First-principles data

| formula | symmetry | case | method | remark | (2+/0) charge transition level above the VBM [eV] | (2+/0) charge transition level below the CBM [eV] |
|---|---|---|---|---|---|---|
| tetragonal BeHgTe2 | I-42d, No. 122 | point defect Hg_{i} | hybrid DFT (HSE06) | further charges may be stable | 1.09 | 0.82 |